DFT results

r2SCAN+rVV10 predicts that cubic ZrPt2Sn3 intermetallic (Pn-3m) has a mass density of 10.62 g/cc, an energy above the convex hull of competing phases of 95 meV per atom, an E_coh of 5.48 eV per atom and a DOS(E_F) of 0.12 per eV per atom.
r2SCAN+rVV10 gives tetragonal copper gallium selenide (Cu7Ga8Se16) (P-4) a mass density of 5.55 g/cc, an energy above the convex hull of competing phases of -3 meV per atom, an E_coh of 3.68 eV per atom and a DOS(E_F) of 0.27 per eV per atom.
r2SCAN predicts that trigonal rubidium aluminum tungsten oxide (RbAlW2O8) (P-3m1) has a mass density of 5.02 g/cc and an E_coh of 6.14 eV per atom.
r2SCAN gives hexagonal thorium cobalt boride (Th3Co11B4) (P6/mmm) a mass density of 10.48 g/cc and an E_coh of 5.53 eV per atom.